Computed values

NiCu5Al4 in P3m1, In-for-Al substitution (site 2 of 4), x_In = 25% by vdW-DF-C09 -> density of states within about 0.4 eV of the Fermi level 0.518 states/eV per atom, spin polarisation near the Fermi level -8.43 %
Ti3FeAl3Si2 in P-62m, V substituting for Ti, 5.56% V by HSE (remark: doubtful: the cell isn't fully relaxed) -> density of states within about 0.4 eV of the Fermi level 0.448 states/eV per atom
Sn3Ge2Se10 in P-3m1 by HSE -> density of states within about 0.4 eV of the Fermi level 0.172 states/eV per atom
WTiIr2O8 in Cmm2, neutral vacant Ir site (site 2 of 2), 24-site supercell by r²SCAN -> density of states within about 0.4 eV of the Fermi level 0.382 states/eV per atom
Hf5AlSn2 in C2/c, neutral vacant Sn site, 32-site supercell by WC -> density of states within about 0.4 eV of the Fermi level 0.908 states/eV per atom
Y4Au3Zn in P4/mmm, neutral Au-on-Zn antisite, 32-site supercell by r²SCAN -> density of states within about 0.4 eV of the Fermi level 0.592 states/eV per atom
Ti2Rh in I4/mmm by r²SCAN -> density of states within about 0.4 eV of the Fermi level 0.558 states/eV per atom
Hf5SnSb2 in C2/c by r²SCAN -> density of states within about 0.4 eV of the Fermi level 0.655 states/eV per atom
Y2PtZn3 in Pmm2, In-for-Zn substitution (next to 2 Pt and 1 Zn), 1/24 substitution by GGA-PBEsol -> density of states within about 0.4 eV of the Fermi level 0.633 states/eV per atom
BaMg3Ga2 in P-1, neutral vacant Mg site (next to 4 Ga and 5 Mg), 36-site supercell by r²SCAN -> density of states within about 0.4 eV of the Fermi level 0.489 states/eV per atom
Ti5WRu4 in P4/mmm by GGA-PBEsol -> density of states within about 0.4 eV of the Fermi level 0.491 states/eV per atom
Ti2IrRhNi2Al2 in P-4m2, neutral Ti-on-Al antisite, 32-site supercell by r2SCAN+rVV10 -> density of states within about 0.4 eV of the Fermi level 0.756 states/eV per atom
Sr2MgIn2 in P4/mbm, Sn-for-In substitution, 1/12 substitution by r2SCAN+D3(BJ)+SOC -> density of states within about 0.4 eV of the Fermi level 0.735 states/eV per atom
MgScAu2Si2 in Amm2, Al-for-Si substitution, 1/8 substitution by r²SCAN -> density of states within about 0.4 eV of the Fermi level 0.338 states/eV per atom
WMoCuAl9 in P312, neutral Mo-on-Al antisite (site 2 of 4), 36-atom cell by r²SCAN -> density of states within about 0.4 eV of the Fermi level 0.376 states/eV per atom
AuCuAl in Ama2, neutral vacant Cu site, 36-site supercell by HSE -> density of states within about 0.4 eV of the Fermi level 0.221 states/eV per atom
Ca2LaCu in P4mm by r²SCAN -> density of states within about 0.4 eV of the Fermi level 1.054 states/eV per atom
CoNi3Si8 in Fmmm, neutral Si-on-Ni antisite (site 1 of 2), 24-site supercell by DFT-LDA -> density of states within about 0.4 eV of the Fermi level 0.284 states/eV per atom
LaAg4In8 in C2/m, Pt-for-Ag substitution (site 2 of 2), x_Pt = 25% by GGA-PBEsol -> density of states within about 0.4 eV of the Fermi level 0.355 states/eV per atom
HfTiMo2N4 in C2/m by HSE -> density of states within about 0.4 eV of the Fermi level 0.305 states/eV per atom
Sn4PtSe10 in P-3m1, neutral Pt-on-Sn antisite (site 1 of 2), 45-site supercell by rVV10 -> density of states within about 0.4 eV of the Fermi level 0.182 states/eV per atom
La3Y3ScSe8 in R-3m, neutral Se vacancy (5-fold site), 30-atom cell by GGA-PBEsol -> density of states within about 0.4 eV of the Fermi level 0.527 states/eV per atom
Zr4C3O in Cmmm, F-for-O substitution, 1/4 substitution by r²SCAN -> density of states within about 0.4 eV of the Fermi level 0.246 states/eV per atom
monoclinic Nb6C5 in C2/m, vanadium-for-Nb substitution (site 1 of 2), 1/18 substitution by r²SCAN -> density of states within about 0.4 eV of the Fermi level 0.354 states/eV per atom